DFT results

crystal  symmetry  case  functional  surface energy σ [J/m^2]
HfNiGa(10-10) slab  #189  t_film = 11.8 Å  r²SCAN  2.4
PdNi2Al3(101) slab  #123  t_film = 8.3 Å  r²SCAN  2.2